Computed values

Crystal; Symmetry; Case; Method; Remark; Electron affinity χ [eV]
Zn2SSe; Cm; (010) surface, 3.9 Å film; LDA; -; 2.9
Bi2S3Sb2Te3; -; titanium replacing antimony (TiSb) (6-fold site) in a sheet, 1 in 4; PBE; doubtful; 4.9
disodium acetylide (NaC); I41/acd, #142; (1 1 0) surface plane, 11.8 Å film; PBE; -; 1.7
MgO3Zn2; Imm2, #44; (0 1 0) surface plane, 9.8 Å film; HSE06@PBE; -; 4.2